Computed values

- tetragonal Ti$_4$Ru$_5$Ga (110) in No. 123, thickness t = 4.3 Å: r2SCAN density of states within about 0.2 eV of the Fermi level 1.060 states/eV per atom
- orthorhombic ordered TiGe$_{0.5}$Si$_{1.5}$ (110) in No. 25, thickness t = 9.0 Å: optPBE-vdW (remark: doubtful) density of states within about 0.2 eV of the Fermi level 0.659 states/eV per atom
- TiBi4 in P4/mcc: PBEsol (remark: doubtful) density of states within about 0.2 eV of the Fermi level 0.727 states/eV per atom
- Nb2CN in P3m1, (11-20) surface, 4.6 Å film: PBEsol density of states within about 0.2 eV of the Fermi level 0.515 states/eV per atom
- tetragonal Sc$_5$CN$_4$ (001) in No. 87, thickness t = 9.0 Å: rev-vdW-DF2 density of states within about 0.2 eV of the Fermi level 0.412 states/eV per atom
- tetragonal Zr$_4$AuAg (110) in No. 123, thickness t = 9.2 Å: SG4 density of states within about 0.2 eV of the Fermi level 1.429 states/eV per atom
- orthorhombic Fe$_4$PdNi$_5$ (110) in No. 47, thickness t = 8.2 Å: HSE06 density of states within about 0.2 eV of the Fermi level 0.273 states/eV per atom, spin polarisation near the Fermi level -20.42 %, largest spin moment on one atom 3.376 μB
- TiCo5 in Cmmm, (100) surface, 7.0 Å film: LDA (remark: doubtful) density of states within about 0.2 eV of the Fermi level 1.465 states/eV per atom, spin polarisation near the Fermi level -62.21 %, largest spin moment on one atom 1.627 μB
- tetragonal Zr$_2$Rh$_2$In (100) in No. 127, thickness t = 3.7 Å: MGGAC density of states within about 0.2 eV of the Fermi level 0.889 states/eV per atom
- tetragonal Sr$_4$Zn (101) in No. 87, thickness t = 14.9 Å: PBEsol density of states within about 0.2 eV of the Fermi level 1.297 states/eV per atom
- trigonal RhNi$_3$Se$_8$ in No. 164, isolated sheet, number of layers: 1: r2SCAN-L density of states within about 0.2 eV of the Fermi level 0.410 states/eV per atom
- NiAuSnSb, (11$\bar{2}$0)-oriented film, slab thickness of about 10 Å, indexed in the ordered cell, Sn atoms nearest the surface replaced with Pb: PBEsol density of states within about 0.2 eV of the Fermi level 0.532 states/eV per atom